Computed values

| Compound | Symmetry | System | Functional | Remark | Result |
|---|---|---|---|---|---|
| MgO | Fm-3m | magnesium-site lead, ground-state structure at each charge state q | DD-r2SCAN | not checked against measurements | relaxation volume (charge +1, Fermi level at the valence band top) 15.2 Å³; relaxation volume (charge +1, Fermi level at the conduction band bottom) 25.6 Å³ |
| C | Fd-3m | N on C's site, in its lowest form at each charge | DD-r2SCAN | - | relaxation volume (charge +1, Fermi level at the valence band top) -0.3 Å³; relaxation volume (charge +1, Fermi level at the conduction band bottom) 0.6 Å³; slope of the formation energy with tensile biaxial strain in the (001) plane (charge +1, Fermi level at the valence band top) 15 meV/%; slope of the formation energy with tensile strain under uniaxial stress along [110] (charge +1, Fermi level at the valence band top) 8 meV/% |
| bcc Mo | - | interstitial helium, lowest-energy state along the hop path | RPBE | the same calculation in PBEsol missed its lab check | relaxation volume 6.7 Å³ |
| rutile GeO2 | P42/mnm | As on Ge's site next to a vacancy of Ge, in its lowest form at each charge | DFT-HSE06 | not checked against measurements | relaxation volume (charge -2, Fermi level at the valence band top) 5.0 Å³; relaxation volume (charge -2, Fermi level at the conduction band bottom) -11.9 Å³ |
| L12 Al3Sc | - | aluminum-site zirconium | RPBE | not checked against measurements | relaxation volume 14.1 Å³; slope of the formation energy with tensile biaxial strain in the (001) plane (minimum over orientations) -129 meV/%; slope of the formation energy with tensile biaxial strain in the (001) plane (maximum over orientations) -85 meV/%; slope of the formation energy with tensile strain under uniaxial stress along [100] (minimum over orientations) -71 meV/%; slope of the formation energy with tensile strain under uniaxial stress along [100] (maximum over orientations) -35 meV/% |
| NiSi | Pnma | silicon-site platinum | DFT-r2SCAN | - | relaxation volume (192-site supercell) 4.2 Å³; distance from the defect atom to the nearest Si atom 2.47 Å; displacement of the Pt defect atom from the center of its site 0.12 Å; Bader charge of the Pt defect atom -0.82 e |
| Au | Fm-3m | substitutional phosphorus dopant | DFT-r2SCAN | - | relaxation volume (216-site supercell) 2.3 Å³; distance from the defect atom to the nearest Au atom 2.55 Å; displacement of the P defect atom from the center of its site 0.62 Å; Bader charge of the P defect atom 0.08 e |
| cassiterite (SnO2) | - | vacant oxygen site, ground-state structure at each charge state q | DD-r2SCAN | not checked against measurements | relaxation volume (charge +1, Fermi level at the valence band top) 0.8 Å³; relaxation volume (charge +1, Fermi level at the conduction band bottom) 9.4 Å³ |
| Si-I | - | substitutional nickel dopant, ground-state structure at each charge state q | DFT-HSE06 | - | relaxation volume (charge +1, Fermi level at the valence band top) -6.6 Å³; relaxation volume (charge +1, Fermi level at the conduction band bottom) -9.5 Å³; slope of the formation energy with tensile biaxial strain in the (001) plane (charge +1, Fermi level at the valence band top, minimum over orientations) 10 meV/%; slope of the formation energy with tensile biaxial strain in the (001) plane (charge +1, Fermi level at the valence band top, maximum over orientations) 71 meV/%; slope of the formation energy with tensile strain under uniaxial stress along [110] (charge +1, Fermi level at the valence band top, minimum over orientations) -42 meV/%; slope of the formation energy with tensile strain under uniaxial stress along [110] (charge +1, Fermi level at the valence band top, maximum over orientations) 52 meV/% |
| α-W | - | substitutional nickel dopant | RPBE | the same calculation in PBEsol missed its lab check | relaxation volume -3.7 Å³; slope of the formation energy with tensile biaxial strain in the (110) plane 81 meV/%; slope of the formation energy with tensile strain under uniaxial stress along [100] 31 meV/% |
| alpha-quartz SiO2 | P3221 | silicon self-interstitial, ground-state structure at each charge state q | DFT-HSE06 | a doubtful state; depends on the cell's size; not checked against measurements | relaxation volume (charge +1, Fermi level at the valence band top) 32.7 Å³; relaxation volume (charge +1, Fermi level at the conduction band bottom) 49.5 Å³ |
| sapphire (Al2O3) | - | aluminum-site bismuth, ground-state structure at each charge state q | DFT-r2SCAN | not checked against measurements | relaxation volume (charge 0) 17.1 Å³; slope of the formation energy with tensile biaxial strain in the (001) plane (charge 0) -553 meV/%; slope of the formation energy with tensile strain under uniaxial stress along [100] (charge 0) -195 meV/% |
| Os2Al3 | I4/mmm | substitutional O (O_Al) in the off-centre configuration, Al site, Wyckoff 4e | DFT-r2SCAN | - | relaxation volume (245-site supercell) -2.0 Å³; distance from the defect atom to the nearest Al atom 1.87 Å; displacement of the O defect atom from the center of its site 1.42 Å; Bader charge of the O defect atom -1.57 e |
| c-BN | - | interstitial oxygen, lowest-energy state along the hop path | DFT-r2SCAN | not checked against measurements | relaxation volume (charge 0) 10.3 Å³ |
| HfAl | Cmcm | antisite hafnium on the aluminum sublattice | DFT-r2SCAN | - | relaxation volume (96-site supercell) 8.7 Å³ |
| Al3Nb | I4/mmm | Cu on Al's site, the 2b Al site, D022 structure | DFT-r2SCAN | - | relaxation volume (256-site supercell) -1.4 Å³; distance from the defect atom to the nearest Nb atom 2.74 Å; Bader charge of the Cu defect atom -0.67 e |
| monoclinic ZrO2 | - | pair made of zirconium-site silicon and a vacant oxygen site, ground-state structure at each charge state q | DD-r2SCAN | not checked against measurements | relaxation volume (charge +2, Fermi level at the valence band top) -2.0 Å³; relaxation volume (charge +2, Fermi level at the conduction band bottom) -1.3 Å³; slope of the formation energy with tensile biaxial strain in the (001) plane (charge +2, Fermi level at the valence band top) 228 meV/%; slope of the formation energy with tensile strain under uniaxial stress along [100] (charge +2, Fermi level at the valence band top) 72 meV/% |
| bixbyite In2O3 | - | pair made of interstitial hydrogen and an oxygen self-interstitial, ground-state structure at each charge state q | DFT-r2SCAN | not checked against measurements | relaxation volume (charge +1, Fermi level at the valence band top) 11.6 Å³; relaxation volume (charge +1, Fermi level at the conduction band bottom) 17.0 Å³; slope of the formation energy with tensile biaxial strain in the (001) plane (charge +1, Fermi level at the valence band top, minimum over orientations) -168 meV/%; slope of the formation energy with tensile biaxial strain in the (001) plane (charge +1, Fermi level at the valence band top, maximum over orientations) -70 meV/%; slope of the formation energy with tensile strain under uniaxial stress along [110] (charge +1, Fermi level at the valence band top, minimum over orientations) -65 meV/%; slope of the formation energy with tensile strain under uniaxial stress along [110] (charge +1, Fermi level at the valence band top, maximum over orientations) -21 meV/% |
| wurtzite GaN | P63mc | B on Ga's site next to a vacancy of N, in its lowest form at each charge | DFT-HSE06 | not checked against measurements | relaxation volume (charge +1, Fermi level at the valence band top) -11.7 Å³; relaxation volume (charge +1, Fermi level at the conduction band bottom) -5.6 Å³; slope of the formation energy with tensile biaxial strain in the (001) plane (charge +1, Fermi level at the valence band top) 393 meV/%; slope of the formation energy with tensile strain under uniaxial stress along [100] (charge +1, Fermi level at the valence band top) 134 meV/% |
| HfZrO4 | Pc | vacant zirconium site, ordered phase of the alloy, minimum-energy defect configuration at each q | DD-r2SCAN | not checked against measurements | relaxation volume (charge -4, Fermi level at the valence band top) 10.1 Å³; relaxation volume (charge -4, Fermi level at the conduction band bottom) 1.4 Å³; slope of the formation energy with tensile biaxial strain in the (001) plane (charge -4, Fermi level at the valence band top) -124 meV/%; slope of the formation energy with tensile strain under uniaxial stress along [100] (charge -4, Fermi level at the valence band top) 45 meV/% |
| zinc-blende GaP | F-43m | gallium-site copper, ground-state structure at each charge state q | DD-r2SCAN | not checked against measurements | relaxation volume (charge -2, Fermi level at the valence band top) -5.0 Å³; relaxation volume (charge -2, Fermi level at the conduction band bottom) 0.7 Å³; slope of the formation energy with tensile biaxial strain in the (001) plane (charge -2, Fermi level at the valence band top) 33 meV/%; slope of the formation energy with tensile strain under uniaxial stress along [110] (charge -2, Fermi level at the valence band top) 16 meV/% |
| fcc Cu | - | substitutional cadmium dopant | DFT-r2SCAN | the same calculation in PBEsol missed its lab check | relaxation volume 8.5 Å³; slope of the formation energy with tensile biaxial strain in the (111) plane -111 meV/%; slope of the formation energy with tensile strain under uniaxial stress along [100] -15 meV/% |
| B2 RuAl | - | ruthenium-site platinum | DFT-r2SCAN | not checked against measurements | relaxation volume 1.0 Å³; slope of the formation energy with tensile biaxial strain in the (001) plane -14 meV/%; slope of the formation energy with tensile strain under uniaxial stress along [100] -5 meV/% |
| β-Si3N4 | - | nitrogen-site selenium, ground-state structure at each charge state q | DFT-HSE06 | not checked against measurements | relaxation volume (charge -3, Fermi level at the valence band top) 3.8 Å³; relaxation volume (charge -3, Fermi level at the conduction band bottom) -2.9 Å³; slope of the formation energy with tensile biaxial strain in the (001) plane (charge -3, Fermi level at the valence band top) 147 meV/%; slope of the formation energy with tensile strain under uniaxial stress along [100] (charge -3, Fermi level at the valence band top, minimum over orientations) -1 meV/%; slope of the formation energy with tensile strain under uniaxial stress along [100] (charge -3, Fermi level at the valence band top, maximum over orientations) 82 meV/% |